Simulation summary

According to SevenNet-l3i5 (machine-learned potential), AgPt2CoAl4 in Cmmm (remark: doubtful: it relaxed to a cell whose proportions differ from the given one's by over 8%; without LO-TO splitting) has a top zone-centre optical mode of 320 cm^-1.